Computed values

formula, space group, case, lab value, functional, remark, result
AlIn3As4, "P-43m, No. 215", "Ni in an interstitial position, ordered alloy", -, r2SCAN+rVV10 with HSE06 band edges, "a lower state may be missing; spin-orbit coupling matters here, and is left out; less sure for a partly filled d or f shell", transition level above valence band (+1/0) 0.54 eV; transition level below conduction band (+1/0) 0.50 eV
zinc-blende GeSi, -, Pd substitutional on Ge, -, DD-RSH-CAM, less sure for a partly filled d or f shell, transition level above valence band (0/-1) 0.65 eV; transition level below conduction band (0/-1) 0.35 eV
AlN (aluminum nitride), -, "defect pair of a Ge substitutional on Al and an O substitutional on N, most stable geometry for each charge state", -, HSE06, the pair may not be bound; its two charges lie on unlike sites or axes; not checked against measurements, transition level above valence band (+2/0) 3.07 eV; pressure coefficient of the transition level's height above the valence band (+2/0) 14 meV/GPa; pressure coefficient of the transition level's depth below the conduction band (+2/0) 29 meV/GPa
diamond cubic Si, Fd-3m, "interstitial Co, in its lowest form at each charge", "Si (Fd-3m): defect level above the valence band 0.31 eV (for Co, donor, assigned to interstitial Co, site assignment unconfirmed)", r2SCAN, the spin is unsure, transition level above valence band (+1/0) 0.62 eV; pressure coefficient of the transition level's height above the valence band (+1/0) 17 meV/GPa; pressure coefficient of the transition level's depth below the conduction band (+1/0) -35 meV/GPa
β-gallium oxide, -, "W substitutional on Ga, 4i lattice site, nearest-neighbour shell of 6 O atoms, mean separation 2.00 Å", -, DD-RSH-CAM, "spin-orbit coupling matters here, and is left out; less sure for a partly filled d or f shell; the host's gap may be too wide", transition level above valence band (+3/+2) 2.73 eV; transition level below conduction band (+3/+2) 3.01 eV; transition level above valence band (+2/+1) 3.81 eV; transition level below conduction band (+2/+1) 1.93 eV; transition level above valence band (+1/0) 4.92 eV; transition level below conduction band (+1/0) 0.83 eV
Mo-site Zn in free-standing 2H-MoTe2 single layer, -, -, -, rev-vdW-DF2, such values missed their lab check, transition level above valence band (+1/0) 0.04 eV; transition level below conduction band (+1/0) 1.07 eV; transition level relative to the vacuum level (+1/0) -5.04 eV; transition level above valence band (0/-1) 0.59 eV; transition level below conduction band (0/-1) 0.51 eV; transition level relative to the vacuum level (0/-1) -4.49 eV
Sn on W's site in free-standing monolayer 2H-WS2, -, -, -, HSE06, such values missed their lab check, transition level above valence band (-1/-2) 2.16 eV; transition level below conduction band (-1/-2) 0.20 eV; transition level relative to the vacuum level (-1/-2) -3.95 eV
InP (indium phosphide), -, Ti in an interstitial position, -, r2SCAN+rVV10 with HSE06 band edges, a lower state may be missing; less sure for a partly filled d or f shell, transition level above valence band (+2/+1) 1.14 eV; transition level below conduction band (+2/+1) 0.27 eV
ScAl7N8, Cm, "interstitial Cr, an ordered alloy", -, HSE06, a lower state may be missing; less sure for a partly filled d or f shell; the host's gap may be too narrow; this method missed its lab check, transition level above valence band (+3/+2) 2.33 eV; transition level below conduction band (+3/+2) 3.05 eV; transition level above valence band (+2/+1) 3.27 eV; transition level below conduction band (+2/+1) 2.11 eV; transition level above valence band (+1/0) 4.34 eV; transition level below conduction band (+1/0) 1.04 eV
alpha-silicon nitride, -, "Nb substitutional on Si, 6c site, 4-fold coordinated by nitrogen, average site–N distance 1.74 Å", -, DD-RSH-CAM, less sure for a partly filled d or f shell; the carriers may be the host's own; a charge may not be stable; this method missed its lab check, transition level above valence band (-3/-4) 6.85 eV; transition level below conduction band (-3/-4) 0.40 eV
Ge (germanium), -, "Hg on a lattice site, overall spin moment 2 μB when the defect charge is 0, 1 μB when it is -1", "Ge (Fd-3m): defect level above the valence band 0.1 eV (for Hg, acceptor, approximate activation energy), defect level above the valence band 0.09 eV (for Hg, acceptor, lower level)", HISS, the spin is unsure; this method missed its lab check, transition level above valence band (0/-1) 0.19 eV; transition level below conduction band (0/-1) 0.87 eV
HfZrO4, Pc, "Ga on Hf's site, net spin 2 μB at charge +1 and 1 μB at charge 0, in a metastable form at charge 0", -, HISS, the same atoms are lower as another defect; the host itself traps this carrier about as well; this method missed its lab check, transition level above valence band (+1/0) 1.22 eV; transition level below conduction band (+1/0) 5.27 eV
sapphire (alumina), -, Re substitutional on Al, -, DD-RSH-CAM, "spin-orbit coupling matters here, and is left out; less sure for a partly filled d or f shell; the host's gap may be too wide", transition level above valence band (0/-1) 7.37 eV; transition level below conduction band (0/-1) 2.61 eV; transition level above valence band (-1/-2) 8.49 eV; transition level below conduction band (-1/-2) 1.49 eV
Re on Hf's site in free-standing monolayer 1T-HfS2, -, -, -, r2SCAN+rVV10, such values missed their lab check, transition level above valence band (+2/+1) -0.45 eV; transition level below conduction band (+2/+1) 2.08 eV; transition level relative to the vacuum level (+2/+1) -7.16 eV; transition level above valence band (+1/0) -0.08 eV; transition level below conduction band (+1/0) 1.71 eV; transition level relative to the vacuum level (+1/0) -6.79 eV
YAG (YAG), -, As substitutional on O, -, r2SCAN with HSE06 band edges, an unsure finite-size correction; a charge may not be stable; the host's gap may be too narrow; this method missed its lab check, transition level above valence band (+5/+4) 2.13 eV; transition level below conduction band (+5/+4) 4.13 eV; transition level above valence band (+4/+3) 2.34 eV; transition level below conduction band (+4/+3) 3.92 eV
hexagonal lanthanum oxide, -, "O vacancy, most stable geometry for each charge state", -, r2SCAN, its two charges lie on unlike sites or axes; not checked against measurements, transition level above valence band (+2/+1) 2.96 eV; pressure coefficient of the transition level's height above the valence band (+2/+1) 6 meV/GPa; pressure coefficient of the transition level's depth below the conduction band (+2/+1) -4 meV/GPa